DFT results

pristine Ni(111), ordered monolayer of the alkyne C20H38 (R-C≡CH → RCC* + ½ H2, R = octadecyl), 4.81 molecules per nm², 1 per cell; optB88-vdW on rev-vdW-DF2 geometries (remark: not checked against measurements; noisy by about 0.05 eV); substrate workfunction (WF) before SAM deposition 5.39 eV
α-cristobalite SiO₂(101) with a single-silanol density of 4.9 nm⁻², band of the Al-O stretch of O bonded to two Al and C (mixed with the rock of CH3 bonded to C; skeletal bend at Al bonded to C and three O; one mode per cell) at the reacting site after the step O-SiMe3* + [AlMe2(OiPr)]2 → O-Al2Me3(OiPr)2* + SiMe4 (earlier: SiMe3(NMe2) binds at O-H and loses NMe2 as HNMe2), 1.6 nm² cell; rev-vdW-DF2 (remark: the product may have lower forms); mean bond length ⟨r⟩ of the stretching bonds 1.873 Å
aqueous conversion of [Bi(C6H6O7)(H2O)5]⁺ (distorted dodecahedral, singlet, ligand bound by 1 alcohol OH and 2 carboxyl O, protonated at carboxyl O and coordinated alcohol O) to [Bi(C6H6O7)(H2O)3]⁺ (pentagonal pyramidal, singlet, ligand bound by 1 alcohol OH and 2 carboxyl O, protonated at carboxyl O and coordinated alcohol O), balanced by liquid water; ligand, in any protonation state: citrate; ωB97M-V/SMD//B3LYP-D4 with no outer waters (remark: not checked against measurements); standard Gibbs free energy change at 25 °C -2.7 kJ/mol
zircon-type HfSiO₄, (Ti(Hf)–v(Hf)) defect complex, charge -1, spin 1/2, about C1 symmetry, nucleus: Hf with 8 O at 1.97 to 2.36 Å, 2.36 Å from the atom with the most spin; r²SCAN on HSE06 geometries (remark: this charge is never the stable one; the isotropic part lacks core polarization); Hf-177 isotropic HFCC -12.8 MHz; ¹⁷⁷Hf dipolar HFC A_dip (A∥ = A_iso + 2A_dip) -0.47 MHz
adsorbed Ag cluster of size n = 5 on Rh(111), lowest form found, unreacted with the surface; PBEsol (remark: the same calculation in r2SCAN+rVV10 missed its lab check); E_b = [n E_adatom/slab − E_cluster/slab − (n − 1) E_slab]/n 0.25 eV; energy required to detach a single atom from the cluster onto the bare surface as an isolated adatom 0.39 eV; E_form per atom (vs. bulk metal) 0.05 eV; binding energy per atom relative to free atoms (positive = bound) 3.04 eV; fragmentation energy into adsorbed clusters of 3 and 2 atoms 0.54 eV
N_O near the interface of the SiO₂-capped polar faces of Al₀.₂₅Ga₀.₇₅N, 5.5 Å into the amorphous SiO2 from interface 2, the N face, (000-1), of Al0.25Ga0.75N against SiO2, at a site bonded to 2 Si, Fermi level at the VBM of Al0.25Ga0.75N, against N2 molecules and O2 molecules; HISS (remark: one site in one model; not converged with the cell's size; not checked against measurements); formation energy for a defect charge of +2 1.06 eV
reaction SiHCl3* → SiCl3* + H* on Si-terminated MnP-type RhSi(011) (axes b < a < c) precovered with 3.8 CH2CHCH2 per nm², 1.58 nm² cell; optB88-vdW//rev-vdW-DF2 (remark: the same calculation in rev-vdW-DF2 missed its lab check on clean surfaces' barriers; the layer has a lower arrangement that the search missed; the layer rearranges into a higher form than its reference, and a lower one may exist; it binds differently on the clean surface; further bonds break past the saddle); E_TS(covered) − E_TS(clean), both relative to the gas phase 0.19 eV
m-phase (P21/c) HfO₂ containing 12.5 at.% La on a cation basis and compensating V_O on 3.12% of the O sites, with La successively filling adjacent cation planes parallel to (001) of the polar phase, stress-free, Hf28La4O62 cell; PBEsol (remark: not checked against measurements); average high-frequency dielectric constant ε_∞ 4.91
amorphous phase of In-Ga-Zn-O with 3:1:2 cation stoichiometry, O atom (bonded to 2 In and 2 Zn; 3.78 Å from the defect) at an O vacancy with one H 2.1 Å away (charge -1; as H on metal; the missing O was bonded to 3 In; the metals nearest to the vacant site are In at 1.8 Å, In at 2.1 Å, In at 2.5 Å, In at 3.7 Å and In at 3.7 Å); r2SCAN (remark: such values missed their lab check; a learned potential made the glass; the structure isn't a minimum in HSE06; it may ionize in a larger cell; metals trap two of the electrons, and in HSE06 such forms are almost never as stable as charge +1); electric quadrupole coupling constant C_Q of the O-17 nucleus 2.36 MHz; quadrupolar asymmetry 0.40
amorphous In-Ga mixed oxide with a molar In-to-Ga ratio of 1:1, O atom (bonded to 3 Ga; to 1 In and 3 Ga without the defect; 1.94 Å from the defect) at an O vacancy (charge 0; the missing O was bonded to 3 Ga; nearest metals Ga at 1.4 Å, Ga at 1.9 Å, Ga at 2.3 Å, In at 3.4 Å and Ga at 3.7 Å); LAK on r²SCAN geometries (remark: such values missed their lab check; a learned potential made the glass); electric quadrupole coupling constant C_Q of the O-17 nucleus 4.76 MHz
CH₃NHCH₂CH₂N(CH₃)CH₃ on Al-terminated Ni₂Al₃(10-11); rev-vdW-DF2; vibrational zero-point energy change accompanying adsorption 0.08 eV; net atoms-in-molecules (AIM) charge of the adsorbate -0.32 e; adsorption-induced work function shift Δφ for a surface area of 1.21 nm² per adsorbate -1.32 eV; highest adsorbate normal-mode frequency (harmonic approximation) 3122 1/cm
substitutional H on one Si site 1.5 Å below the Si-terminated IrSi(011) surface, axes b < a < c, H sits at the side of the vacancy, whose formation is included; rev-vdW-DF2 (remark: this method missed its lab check on pure metals; reference state: a whole plane shifted sideways, so it may depend on the slab's size); energy change on moving the impurity to this site from an equivalent site 4.5 Å below the surface -0.16 eV
B3-type GaN with cation-site occupancies of 37.5% Zn and 12.5% Mo, stress-free, one quasi-random Ga24Zn18Mo6N48 cell; r²SCAN+rVV10; crystal volume per cation-sublattice site 23.69 Å^3
amorphous Ga-Zn oxide (Ga:Zn = 2:1), Ga atom (bonded to 4 O; 3.68 Å from the defect) at interstitial H (charge +1; as a hydroxyl; nearest metals Ga at 2.4 Å, Ga at 2.6 Å, Zn at 2.6 Å, Ga at 2.6 Å and Zn at 3.2 Å); LAK on r²SCAN geometries (remark: such values missed their lab check; a learned potential made the glass); ⁷¹Ga QCC (C_Q) 12.3 MHz
baddeleyite-type HfO₂, (F(O)–Nb(Hf)) defect complex, charge 0, spin 1, on the O site with 3 Hf at a mean 2.08 Å, about C1 symmetry, nucleus: Nb with 6 O at 2.09 to 2.27 Å and 1 F at 2.22 Å, part of the defect and with the most spin; DD-PBE0 on HSE06 geometries (remark: transition-metal guests' couplings missed their lab check; the orbital term is left out, and may be large); dipolar ⁹³Nb hyperfine coupling T (A∥ = A_iso + 2T) -26.2 MHz
rutile SnO₂, Cd(Sn), charge 0, spin 1, about D2h symmetry, nucleus: Sn with 6 O at 2.06 Å, 3.72 Å from the atom with the most spin, mean of 4 alike; r²SCAN on HSE06 geometries; integrated spin magnetization in the atom's Voronoi volume -0.001 electrons
NbAl₃ in I4/mmm, no. 139, vacancy-mediated Mo diffusion, starting from Mo on Al's site and a vacancy of Al, whose lowest pair has Mo moved to Nb's site; optB86b-vdW on r²SCAN geometries (remark: not checked against measurements; the host rearranges differently round the pair and the lone vacancy); E_b(solute–vacancy), with E_b > 0 for attraction 0.94 eV
zincblende GaAs, (Te(As)–v(As)) defect complex, charge +2, atom: Te with 4 Ga at 2.66 to 2.94 Å, part of the defect; r2SCAN; ground-state partial charge on tellurium from Bader analysis -0.47 e
amorphous In-Ga mixed oxide with a molar In-to-Ga ratio of 2:1, O atom (bonded to 2 In and 2 Ga; 3.61 Å from the defect) at an O vacancy (charge 0; the missing O was bonded to 2 In and 2 Ga; nearest metals In at 1.8 Å, Ga at 1.8 Å, In at 2.1 Å, Ga at 2.3 Å and Ga at 3.7 Å); r2SCAN (remark: such values missed their lab check; a learned potential made the glass; the sign means little, as η is near 1); electric quadrupole coupling constant C_Q of the O-17 nucleus 3.81 MHz; quadrupolar asymmetry 0.98
the gas-phase ligand exchange Mo((CH3)3CN)2(N(CH3)2)2 + Al(CH3)3 → Mo((CH3)3CN)2(N(CH3)2)(CH3) + Al(N(CH3)2)(CH3)2; PBE0-D3(BJ)//ωB97X-D3(BJ) (remark: not checked against measurements); H(products) − H(reactants) at 298 K -20.6 kJ/mol
bixbyite Y₂O₃, Fe(Y), charge -2, spin 3/2, on the Y site with 6 O at a mean 2.28 Å, about C1 symmetry, nucleus: Y with 6 O at 2.23 to 2.35 Å, 3.27 Å from the atom with the most spin; HSE06; integrated spin magnetization in the atom's Voronoi volume -0.063 electrons; integrated s spin density inside the atomic PAW sphere -0.004 electrons; p-orbital spin population in the atom's PAW sphere -0.009 electrons; N_d↑ − N_d↓ in the atom's PAW sphere -0.036 electrons; f-orbital spin population in the atom's PAW sphere -0.002 electrons
perovskite SrHfO3 with 1 Bi for Sr and 1 Na for Sr in 8 formula units, lowest arrangement found, stress-free, space group P1, pseudocubic axes a ≤ b ≤ c; PBEsol (remark: the same calculation in PBEsol on the r2SCAN+rVV10 structure missed its lab check; functionals give different space groups); ion-clamped dielectric constant in the a direction 4.66; optical dielectric constant along the b axis 4.61; high-frequency dielectric constant along c 4.61
amorphous InGaZnO₄ quenched at 3 K/ps, O atom (bonded to 2 In and 1 Ga; to 2 In and 2 Ga without the defect; 2.98 Å from the defect) at an O vacancy holding one H (charge +1; as H on metal; the missing O was bonded to 1 In, 1 Ga and 1 Zn; nearest metals Ga at 1.9 Å, Zn at 1.9 Å, In at 2.2 Å, Ga at 3.5 Å and Ga at 3.5 Å); r2SCAN (remark: such values missed their lab check; a learned potential made the glass); electric quadrupole coupling constant C_Q of the O-17 nucleus 4.01 MHz; quadrupolar asymmetry 0.34
entrance-channel complex of the gas-phase NiCl₂ + Zn(C₂H₅)₂ → Ni(C₂H₅)Cl + Zn(C₂H₅)Cl exchange reaction, triplet; PW6B95-D3(BJ)//ωB97X-D3(BJ) (remark: not checked against measurements); enthalpy relative to the separated reactants at 298 K -40.2 kJ/mol